First-principles data

With PBE0-D3(BJ)//ωB97X-D3(BJ), we obtain for gaseous VO(OMe)2 (name: dimethoxooxovanadium) (remark: not checked against measurements) a vertical ionization energy of 8.42 eV, an adiabatic ionization energy of 8.12 eV, a vertical electron affinity of 0.60 eV, an adiabatic electron affinity of 1.19 eV and an anion vertical detachment energy of 1.76 eV.
With r2SCAN-D4//ωB97X-D3(BJ), we obtain for gaseous SiF2(NEt2) (name: (diethylamido)difluorosilicon) (remark: not checked against measurements) a vertical ionization energy of 7.90 eV, an adiabatic ionization energy of 7.03 eV, a vertical electron affinity of 0.66 eV, an adiabatic electron affinity of 1.57 eV and an anion vertical detachment energy of 2.43 eV.
Calculations on gaseous PbS2 (name: lead disulfide) with B2GP-PLYP-D3(BJ)//ωB97X-D3(BJ) (remark: not checked against measurements; spin-contaminated) yield a vertical ionization energy of 9.44 eV.
With B2GP-PLYP-D3(BJ)//ωB97X-D3(BJ), we obtain for gaseous GaCl(OMe) (name: chloro(methoxo)gallium) (remark: not checked against measurements) a vertical ionization energy of 8.75 eV, an adiabatic ionization energy of 7.71 eV, a vertical electron affinity of 1.95 eV, an adiabatic electron affinity of 2.63 eV and an anion vertical detachment energy of 3.24 eV.